Task: estimate the DFT-r2SCAN result for Se_O in anatase TiO2 (I4_1/amd, No. 141).
Answer: Bader charge of the Se atom in charge state +4 0.99 e